formula; space group; case; functional; remark; substitutional energy [eV]
Mg2Rh3W; #123; Sn_Mg, 1 in 8; PBEsol; -; -0.88
AlNiPPd4; #123; Cu_Pd, 1 in 16; BEEF-vdW; doubtful: it includes the strain energy of another functional's geometry; 0.73
Sn5Ge8Si; Cm; In substituting for Sn (site 2 of 5), 1 in 15; LDA; -; 0.40
C2GaV4; #63; In_Ga, 1 in 6; PBEsol; -; 1.58